Calculated properties

[r2SCAN-D4//ωB97X-D3(BJ)] the gas-phase dissociative electron attachment e⁻ + SeO2Cl → SeO2 + Cl⁻ (remark: not checked against measurements): thermochemical threshold energy at 0 K = -2.63 eV
[B2GP-PLYP-D3(BJ)//ωB97X-D3(BJ)] electron-induced heterolytic cleavage ZnHI → ZnH⁺ + I⁻ in the gas phase (remark: not checked against measurements): thermochemical threshold energy at 0 K = 8.35 eV
[r2SCAN-D4//ωB97X-D3(BJ)] dissociative electron ionisation of an isolated SiFClI₂ molecule giving neutral SiFClI, I⁺ and 2 outgoing electrons (remark: not checked against measurements): thermochemical threshold energy at 0 K = 13.36 eV
[ωB97M-V//ωB97X-D3(BJ)] gas-phase ion-pair formation e⁻ + SiBr(OMe) → SiBr⁺ + OCH3⁻ + e⁻ (remark: not checked against measurements): thermochemical threshold energy at 0 K = 10.42 eV
[PBE0-D3(BJ)//ωB97X-D3(BJ)] dissociative electron attachment to gas-phase Ta(SiCl₃)Cl₄ forming SiCl₃⁻ and TaCl₄ (remark: not checked against measurements): thermochemical threshold energy at 0 K = -0.85 eV
[B2GP-PLYP-D3(BJ)//ωB97X-D3(BJ)] gas-phase ion-pair formation e⁻ + CrO2H(OiPr) → CrO2H⁻ + OiPr⁺ (rearranged) + e⁻ (remark: not checked against measurements; the double hybrid and the other functionals disagree): thermochemical threshold energy at 0 K = 7.76 eV
[B2GP-PLYP-D3(BJ)//ωB97X-D3(BJ)] the gas-phase dissociative electron attachment e⁻ + TaO2H → Ta(O)H⁻ + O (remark: not checked against measurements; spin-contaminated): thermochemical threshold energy at 0 K = 6.18 eV
[B2GP-PLYP-D3(BJ)//ωB97X-D3(BJ)] the gas-phase ion-pair formation e⁻ + CH2Br2 → CH2Br⁺ + Br⁻ + e⁻ (remark: not checked against measurements): thermochemical threshold energy at 0 K = 8.02 eV